Computed values

CaMg30TiO32 [P4/mmm, #123] by r2SCAN+U -> E_form -3.01 eV atom⁻¹
LaCoN3 [C2/m, #12] by r2SCAN -> average Bader volume of La 21.7 Å3, average Bader volume of Co 14.8 Å3, average Bader volume of N 14.0 Å3
LaMnGeO5 [P-1, #2] by r2SCAN+U shifted to the HSE06 gap -> direct absorption onset at α = 1 μm⁻¹ 3.21 eV, theoretical absorption onset energy minus bandgap 0.24 eV, direct absorption onset at α = 10 μm⁻¹ 4.15 eV, α_dir(589 nm) 0.00 per μm, maximum theoretical PV efficiency for a 0.5-micrometer-thick absorber (direct absorption only) 2.2 %
La2Mn3Cu9P7 [P-6, #174] by r2SCAN -> magnetization M 0.23 Bohr magnetons per atom
TlCaMnBr5 [C2/c, #15] by r2SCAN+U+rVV10 -> E_form -1.52 eV atom⁻¹
HfPd7As2 [I4/mmm, #139] by r2SCAN -> bulk modulus B_0 162 GPa
Sc3Ni4Ge4 [Immm, #71] by r2SCAN -> number of electrons in occupied 3d states per Sc atom 1.9, scandium 3d band centre (filled states only, Fermi level at zero) -2.29 eV, number of electrons in occupied 3d states per Ni atom 8.9, nickel 3d band centre (filled states only, Fermi level at zero) -2.15 eV, number of electrons in occupied 4s states per Ge atom 1.4, germanium 4s band centre (filled states only, Fermi level at zero) -9.41 eV
Mg12IrIn6 [R-3, #148] by r2SCAN -> average Mg Bader charge 1.29 e, average Ir Bader charge -3.32 e, average In Bader charge -2.03 e
ScPd2In3 [Pmc21, #26] by r2SCAN -> Drude plasma frequency 3.59 eV, square root of the mean-square Fermi velocity 5.40 ×10⁵ m/s, product of resistivity and mean free path 22.3 ×10⁻¹⁶ Ω m², minimum unscreened plasma frequency 2.03 eV, maximum plasma frequency 5.13 eV, best-axis ρλ 12.3 ×10⁻¹⁶ Ω m²
scandium(III) oxide [R-3, #148] by r2SCAN shifted to the HSE06 gap -> direct absorption onset at α = 1 μm⁻¹ 5.98 eV, theoretical absorption onset energy minus bandgap 0.06 eV, direct absorption onset at α = 10 μm⁻¹ 6.25 eV, α_dir(589 nm) 0.00 per μm, maximum theoretical PV efficiency for a 0.5-micrometer-thick absorber (direct absorption only) 0.0 %
AgNb4O9(AsO4) [Cmcm] by r2SCAN+SOC -> valence-band spin splitting 0.00 meV, α (VB spin splitting) 0.00 eV Å, spin-splitting energy ΔE (CB) 0.00 meV, conduction-band spin-splitting coefficient α 0.00 eV Å
NaMnIn2Cl5 [Cmc21, #36] by r2SCAN+U+rVV10 -> mean-field ordering temperature 62 K, Weiss constant θ -61 K, magnon bandwidth W 6.4 meV, maximum magnon velocity 3.9 km/s
La5Ir19P12 [P-62m] by r2SCAN -> bulk modulus B_0 217 GPa
KNb4O6 [P4/mmm, #123] by r2SCAN -> Drude plasma frequency 3.49 eV, square root of the mean-square Fermi velocity 4.84 ×10⁵ m/s, product of resistivity and mean free path 20.0 ×10⁻¹⁶ Ω m², minimum unscreened plasma frequency 3.48 eV, maximum plasma frequency 3.52 eV, best-axis ρλ 19.6 ×10⁻¹⁶ Ω m²
La2NiGa7 [P4mm, #99] by r2SCAN -> hyperbolic spectral bandwidth Δ(ħω) 0.00 eV, average interband ε₂ between 800 and 2500 nm 53
La4Ag [I4/m, #87] by r2SCAN -> first-neighbor distance r(La–Ag) 3.26 Å
NaSrYCl6 [P-31c] by HSE06 -> theoretical min. direct gap 6.39 eV, theoretical band gap with SOC 6.25 eV
YTaCo2Sb2 [Pmn21, #31] by r2SCAN -> conduction-band effective mass along c 1.1 m₀, effective mass of electrons along the crystallographic a axis 1.4 m₀, effective mass of electrons along the crystallographic b axis 1.6 m₀
Zr3Ni4Ge2 [P-62m, #189] by r2SCAN -> density of states at the Fermi level 0.77 per eV per atom
Ti6Nb2Mo [P-3m1] by r2SCAN+SOC -> anisotropy constant K 0.15 MJ/m³, MCA energy 0.036 meV per magnetic atom, anisotropy field 1.0 T, hardness parameter κ 1.17, theoretical limit of the magnetic energy product (BH)_max 27 kJ/m³, spin magnetization 0.37 T
Rb3V3O8 [P-3m1, #164] by HSE06 -> theoretical min. direct gap 2.84 eV
La2Rh4Sn3 [Cmce, #64] by r2SCAN -> interband contribution to ε_2 at 0.5 eV 61, interband contribution to ε_2 at 0.75 eV 52, interband contribution to ε_2 at 1 eV 36, interband contribution to ε_2 at 1.25 eV 27, interband contribution to ε_2 at 1.5 eV 20, interband contribution to ε_2 at 2 eV 20
La2Au2In [P4/mbm, #127] by r2SCAN -> unscreened Drude plasma energy 3.74 eV, minimum Drude plasma frequency over polarization directions 3.29 eV, first (lowest) plasmon energy 11.04 eV, plasmonic figure of merit −ε′/ε″ at 633 nm 0.31, total solar absorptance of an opaque surface 41 %, luminous transmittance T_lum for a 10 nm thin film 33 %
BaLa2Ag2Sn2 [R-3m] by r2SCAN -> number of electrons in occupied 4d states per Ag atom 9.7, silver 4d band centre (filled states only, Fermi level at zero) -5.46 eV, number of electrons in occupied 5s states per Sn atom 1.5, tin 5s band centre (filled states only, Fermi level at zero) -7.55 eV, number of electrons in occupied 5p states per Sn atom 3.4, tin 5p band centre (filled states only, Fermi level at zero) -2.10 eV
TiPtZn [P-62m, #189] by r2SCAN -> Zn NQCC (absolute value) 13.1 MHz, highest-frequency Zn NQR line 3.84 MHz
Y2RhIr4B4 [Fmmm] by r2SCAN -> elastic stiffness constant C44 90.5 GPa, elastic stiffness constant C55 116 GPa, elastic stiffness constant C66 106 GPa
alluaudite-type AgMn3(H2AsO4)(AsO4)2 by r2SCAN+U -> separation of the two highest valence bands in the VBM spin channel 0.03 eV
MgIr4ZnGa2 [P4/mmm, #123] by r2SCAN -> average Mg Bader charge 1.63 e, average Ir Bader charge -0.98 e, average Zn Bader charge 0.63 e, average Ga Bader charge 0.83 e
Ba2NiRuGa6 [R-3m, #166] by r2SCAN -> Ba 5d PDOS at E_F (states/eV/Ba atom) 0.19, Ni 3d PDOS at E_F (states/eV/Ni atom) 0.24, Ru 4d PDOS at E_F (states/eV/Ru atom) 0.70, Ga 4s PDOS at E_F (states/eV/Ga atom) 0.014, Ga 4p PDOS at E_F (states/eV/Ga atom) 0.20
Cs2K2ZnBi2 [R-3m, #166] by r2SCAN+rVV10 -> average electron effective mass 0.24 m₀
KLiNp2Te4 [Cmcm] by r2SCAN+rVV10 -> local magnetic moment on Np 3.85 μB
CaPtAl4Ge2 [R-3m, #166] by r2SCAN -> reflectivity (450 nm) 46 %, reflectivity (550 nm) 41 %, reflectivity (633 nm) 39 %, reflectivity (650 nm) 41 %